Simulation summary

When an additional C atom in a-Ta4N (one cell, ground-state site, nearest neighbors Ta at 2.12, 2.14, 2.31, 2.32, 2.32 and 2.52 Å) is calculated with DFT-r2SCAN (remark: a learned potential made the glass), the vibrational frequency of C in the fixed host (lowest of three modes) is 339 cm⁻¹, the vibrational frequency of C in the fixed host (middle of three modes) is 506 cm⁻¹ and the vibrational frequency of C in the fixed host (highest of three modes) is 703 cm⁻¹.
When an extra C atom in amorphous WN (in one cell, at the most stable site, with nearby atoms W 2.01, W 2.01, W 2.22, W 2.22, W 2.31 Å away) is calculated with DFT-r2SCAN (remark: a most stable site has a host atom moved to another place, and a lower one may have been missed; a learned potential made the glass), the vibrational frequency of C in the fixed host (lowest of three modes) is 424 cm⁻¹, the vibrational frequency of C in the fixed host (middle of three modes) is 538 cm⁻¹ and the vibrational frequency of C in the fixed host (highest of three modes) is 802 cm⁻¹.